Computed values

Task: estimate the HSE06 on r2SCAN geometries result for an O atom (bonded to 3 Ga at 1.85 to 1.95 Å) in amorphous-phase Ga$_{2}$O$_{3}$ (quenched, defect-free, sample ID 3) (remark: such values missed their lab check; a learned potential made the glass).
Answer: quadrupole coupling C_Q of ¹⁷O 6.26 MHz

Task: estimate the r2SCAN result for an O atom (neighbours Ga at 1.90 Å (which has 4 O), Zn at 1.99 Å (4 O), In at 2.13 Å (6 O), In at 2.20 Å (6 O)) in non-crystalline In–Ga–Zn oxide with [In]:[Ga]:[Zn] = 1:2:1 (quenched, defect-free, sample ID 4) (remark: not checked against measurements; a learned potential made the glass).
Answer: initial-state O 1s binding-energy shift (relative to its element's mean in the defect-free film) 0.58 eV

Q: What does rev-vdW-DF2//r2SCAN+rVV10 give for the etch step (*O)2SiF(OH) + HCl(g) → (*O)SiClF(OH) + *OH (HCl breaking the Si-O back bond) on OH-covered amorphous SiO$_{2}$ (4.1 nm⁻²) (initial bond lengths at one Si site: Si–F 1.59 Å, Si–O 1.59, 1.61, 1.63 Å, cell area 1.45 nm²) (remark: r2SCAN+rVV10 missed its lab check on barriers; one patch of a glass that a learned potential made; one site of one small amorphous model; the reference surface relaxed to a lower form; the surface is metastable, as it has a lower form)?
A: The activation barrier (from the adsorbed state) is 1.37 eV, the transition-state energy (relative to the separated reactants) is 0.90 eV and the reverse barrier is 0.51 eV.

Task: estimate the binary-encounter-Bethe (BEB) theory on Hartree-Fock orbitals with an ωB97M-V threshold result for gaseous Cu(NEtMe) (name: (ethylmethylamido)copper) (remark: not checked against measurements; Hartree-Fock's electronic state may differ from DFT's).
Answer: electron-impact ionization rate coefficient (Maxwellian electrons, kT = 2 eV) 8.7e-16 m³/s, electron-impact ionization rate coefficient (Maxwellian electrons, kT = 3 eV) 4.4e-15 m³/s, electron-impact ionization rate coefficient (Maxwellian electrons, kT = 5 eV) 2.1e-14 m³/s and electron-impact ionization rate coefficient (Maxwellian electrons, kT = 10 eV) 9.7e-14 m³/s